Calculated properties

We ran binary-encounter-Bethe (BEB) theory on Hartree-Fock orbitals with an ωB97M-V threshold on gaseous FeI (name: iron monoiodide) (remark: not checked against measurements; Hartree-Fock's electronic state may differ from DFT's; a ground state's spin is unsure) and found that its total electron-impact ionization cross section at 50 eV is 9.44 Å², its total electron-impact ionization cross section at 70 eV is 9.20 Å², its total electron-impact ionization cross section at 100 eV is 8.44 Å², its total electron-impact ionization cross section at 200 eV is 6.35 Å², its total electron-impact ionization cross section at 500 eV is 3.69 Å² and its total electron-impact ionization cross section at 1000 eV is 2.26 Å².